DFT results

Formula, System, Theory, Remark, Result
bare W(110), "reaction Si2Cl6 → Si2Cl5* + Cl* at a full inhibitor layer of butanethiol (bound by BuSH → C4H9S* + ½ H2; 6.1 per nm²), less one molecule per cell,, 1.48 nm² cell, gas at 10 Pa", transition-state theory on optB88-vdW//r²SCAN+rVV10, "not checked against measurements; from a constrained structure, not a true saddle; the inhibitors move aside, over an unknown barrier; the reference layer relaxed to a lower form; with estimated vibrations", log10 of the rate constant of the reaction from the adsorbed state in s⁻¹ (400 °C) -5.8
amorphous Al₂O₃ surface bearing 7.2 OH groups per nm², "reaction O-[C8H11O2Si]* + MoO2Cl2 → O-MoOCl2(O[C8H11O2Si])* at a full inhibitor layer of trimethoxy(phenyl)silane (bound by SiPh(OMe)3 + H* → SiC8H11O2* + CH4O; 1.8 per nm²), 1.11 nm² supercell, gas pressure 10 Pa", transition-state theory on ωB97M-V//r²SCAN+rVV10, not checked against measurements; a higher saddle may lie on the way; an unconfirmed saddle; one patch of a glass that a learned potential made; the slab has a lower form; with estimated vibrations, log10 of the rate constant of the reaction from the adsorbed state in s⁻¹ (400 °C) 10.5
bare (0001) face of ruthenium, "reaction [C4H9S]* + CoCp2 → C5H5* + [C4H9S]Co(C5H5) (CoCp2 = bis(cyclopentadienyl)cobalt) at a full inhibitor layer of butanethiol (bound by BuSH → C4H9S* + ½ H2; 5.7 per nm²), less one molecule per cell,, 1.57 nm² supercell, gas pressure 10 Pa", transition-state theory on optB88-vdW//r²SCAN+rVV10, "not checked against measurements; from a constrained structure, not a true saddle; the true top may be higher; with estimated vibrations", log10 of the rate constant of the reaction from the adsorbed state in s⁻¹ (250 °C) -7.4
methylated a-SiO₂ (SiOCH model) with 2.8 Si-CH₃ and 1.4 OH per nm², "reaction O-H* + Ru(tmm)(CO)3 → O-Ru(CO)3(tmm·H)* (Ru(tmm)(CO)3 = tricarbonyl(trimethylenemethane)ruthenium) at a full inhibitor layer of 1,3-diisopropylimidazol-2-ylidene (bound by IiPr + H* → C9H17N2*; 0.7 per nm²), 1.45 nm² supercell, gas pressure 10 Pa", transition-state theory on ωB97M-V//r²SCAN+rVV10, not checked against measurements; one patch of a glass that a learned potential made; the slab may have a lower form; with estimated vibrations, log10 of the rate constant of the reaction from the adsorbed state in s⁻¹ (250 °C) -14.2
amorphous HfO₂ surface bearing 6.7 OH groups per nm², "reaction O-H* + Hf(NMe2)4 → O-Hf(NMe2)3* + HNMe2 (Hf(NMe2)4 = tetrakis(dimethylamido)hafnium) at a full inhibitor layer of butyl(dimethylamino)dimethylsilane (bound by SiMe2(nBu)(NMe2) + H* → SiC6H15* + C2H7N; 2.5 per nm²), 1.19 nm² supercell, gas pressure 10 Pa", transition-state theory on HSE06-D3(BJ)//r²SCAN+rVV10, "not checked against measurements; a surface atom is drawn up, over an unknown barrier; an unconfirmed saddle; one patch of a glass that a learned potential made; with estimated vibrations", log10 of the rate constant of the reaction from the adsorbed state in s⁻¹ (250 °C) -18.6
OH-terminated a-MoO₃ (4.1 OH/nm²) as a model for molybdenum native oxide, "reaction O-[C4H12NSi]* + Ru(EtCp)2 → O-Ru(EtCp)* + [C4H12NSi]EtCp (Ru(EtCp)2 = bis(ethylcyclopentadienyl)ruthenium) at a full inhibitor layer of bis(dimethylamino)dimethylsilane (bound by SiMe2(NMe2)2 + H* → SiC4H12N* + C2H7N; 2.0 per nm²), 1.46 nm² supercell, gas pressure 10 Pa", transition-state theory on HSE06-D3(BJ)//r²SCAN+rVV10, "not checked against measurements; a structure isn't fully relaxed; from a constrained structure, not a true saddle; one patch of a glass that a learned potential made; with estimated vibrations", log10 of the rate constant of the reaction from the adsorbed state in s⁻¹ (250 °C) -19.5
bare (111) face of copper, "reaction Ru(tmm)(CO)3 → Ru(tmm)(CO)2* + CO* (Ru(tmm)(CO)3 = tricarbonyl(trimethylenemethane)ruthenium) at a full inhibitor layer of 1-octanethiol (bound by OctSH → C8H17S* + ½ H2; 6.1 per nm²), less one molecule per cell,, 1.48 nm² supercell, gas pressure 10 Pa", transition-state theory on optB88-vdW//r²SCAN+rVV10, "not checked against measurements; a higher saddle may lie on the way; an unconfirmed saddle; the inhibitors move aside, over an unknown barrier; with estimated vibrations", log10 of the rate constant of the reaction from the adsorbed state in s⁻¹ (250 °C) -21.3
bare (110) face of molybdenum, "reaction Mo(PhEt)2 → Mo(PhEt)* + PhEt* (Mo(PhEt)2 = bis(ethylbenzene)molybdenum) at a full inhibitor layer of acetylacetone (enol) (bound by Hacac → C5H7O2* + ½ H2; 3.3 per nm²), less one molecule per cell,, 1.54 nm² supercell, gas pressure 10 Pa", transition-state theory on optB88-vdW//r²SCAN+rVV10, "not checked against measurements; from a constrained structure, not a true saddle; the top may be a constrained point on the way into the layer; with estimated vibrations", log10 of the rate constant of the reaction from the adsorbed state in s⁻¹ (250 °C) -14.8
bare TiN(100), "reaction ZrCp(NMe2)3 → Zr(C5H5)(NMe2)2* + NMe2* (ZrCp(NMe2)3 = (cyclopentadienyl)tris(dimethylamido)zirconium) at a full inhibitor layer of butanethiol (bound by BuSH → C4H9S* + ½ H2; 5.6 per nm²), less one molecule per cell,, 1.78 nm² cell, gas at 10 Pa", transition-state theory on optB88-vdW//r²SCAN+rVV10, "not checked against measurements; from a constrained structure, not a true saddle; its electronic state is in doubt; the inhibitors move aside, over an unknown barrier; the reference layer relaxed to a lower form; with estimated vibrations", log10 of the rate constant of the reaction from the adsorbed state in s⁻¹ (250 °C) -45.8
"Cu₂O(100) surface with 5.6 bridging OH per nm² (a model of copper's native oxide), on which O-H* + MoOCl₄ has given O-MoOCl₃* + HCl, carrying that product", "reaction MoOCl3* + H2 → MoHCl3(OH)*, 1.43 nm² supercell, gas pressure 10 Pa", transition-state theory on optB88-vdW//r²SCAN+rVV10, not checked against measurements; the precursor's own reaction is doubtful; with estimated vibrations, log10 of the rate constant of the reaction from the adsorbed state in s⁻¹ (250 °C) -5.7
amorphous TiO₂ (4.1 OH per nm²) after chemisorption of MoO₂(acac)2 as O-MoO₂(acac)* at O-H* sites with release of acetylacetone (Hacac), "reaction MoO2(acac)* + H2 → MoHO(OH)(acac)*, 1.46 nm² supercell, gas pressure 10 Pa", transition-state theory on HSE06-D3(BJ)//r²SCAN+rVV10, not checked against measurements; one patch of a glass that a learned potential made; the precursor's own reaction is doubtful; with estimated vibrations, log10 of the rate constant of the reaction from the adsorbed state in s⁻¹ (250 °C) -7.3
bare (111) face of platinum, "reaction Ru(tmm)(CO)3 → Ru(tmm)(CO)3* (between the inhibitors; Ru(tmm)(CO)3 = tricarbonyl(trimethylenemethane)ruthenium) at a full inhibitor layer of pyridine (bound by pyridine → C5H4N* + ½ H2; 4.2 per nm²), less one molecule per cell,, 1.67 nm² supercell, gas pressure 10 Pa", transition-state theory on optB88-vdW//r²SCAN+rVV10, "not checked against measurements; from a constrained structure, not a true saddle; the inhibitors move aside, over an unknown barrier; the top may be a constrained point on the way into the layer; with estimated vibrations", log10 of the rate constant of the reaction from the adsorbed state in s⁻¹ (250 °C) 0.8
bare Rh(111), "reaction MoOCl4 → MoCl4* + O*, 0.99 nm² cell, gas at 10 Pa", transition-state theory on rev-vdW-DF2//r²SCAN+rVV10, "this method missed its lab check on sticking probabilities; a lower path may exist; a lower, reacted state exists; its electronic state is in doubt; r2SCAN+rVV10's magnetism here may be an artefact; with estimated vibrations", log10 of the rate constant of the reaction from the adsorbed state in s⁻¹ (250 °C) 4.0
"OH-terminated wz-CoO(0001), 5.7 bridge-bonded OH per nm², a model for cobalt's native oxide", "reaction MoO2Cl2 → MoO2Cl* + Cl* at a full inhibitor layer of 3-hexyne (bound by hexyne + H* → C6H11*; 2.8 per nm²), 1.40 nm² supercell, gas pressure 10 Pa", transition-state theory on HSE06-D3(BJ)//r²SCAN+rVV10, "not checked against measurements; from a constrained structure, not a true saddle; the top may be a constrained point on the way into the layer; with estimated vibrations", log10 of the rate constant of the reaction from the adsorbed state in s⁻¹ (400 °C) 3.1
"Si₀.₅Ge₀.₅(100) carrying OH on the Si and H on the Ge of each dimer, alternately on either side of the row", "reaction O-H* + RuO4 → O-RuO3(OH)*, 1.22 nm² supercell, gas pressure 10 Pa", transition-state theory on optB88-vdW//r²SCAN+rVV10, "r2SCAN+rVV10 missed its lab check on sticking probabilities; a lower path may exist; a lower, reacted state exists; an electron probably moves on adsorption; one random arrangement of the alloy; with estimated vibrations", log10 of the rate constant of the reaction from the adsorbed state in s⁻¹ (250 °C) 8.6
amorphous Si3N4 with 4.3 NH2 and 4.3 NH per nm², "reaction [C6H5O]* + HfCl4 → Cl* + [C6H5O]HfCl3 at a full inhibitor layer of phenol (bound by phenol → C6H5O* + H*; 1.7 per nm²), less one molecule per cell,, 1.16 nm² cell, gas at 10 Pa", transition-state theory on rev-vdW-DF2//r²SCAN+rVV10, not checked against measurements; an unconfirmed saddle; its edge-sharing tetrahedra may be unusually reactive; one patch of a glass that a learned potential made; the slab has a lower form; with estimated vibrations, log10 of the rate constant of the reaction from the adsorbed state in s⁻¹ (250 °C) -8.2
"Si(100)-(2×1), with one NH2 and one H on each dimer, and every NH2 on the same side of the row", "reaction [C4H9S]* + Ru(EtCp)2 → EtCp* + [C4H9S]Ru(EtCp) (Ru(EtCp)2 = bis(ethylcyclopentadienyl)ruthenium) at a full inhibitor layer of butanethiol (bound by BuSH + NH2* → C4H9S* + NH3; 3.4 per nm²), less one molecule per cell,, 1.18 nm² cell, gas at 10 Pa", transition-state theory on HSE06-D3(BJ)//r²SCAN+rVV10, "not checked against measurements; a higher saddle may lie on the way; crowded by its periodic images; from a constrained structure, not a true saddle; with estimated vibrations", log10 of the rate constant of the reaction from the adsorbed state in s⁻¹ (250 °C) -27.6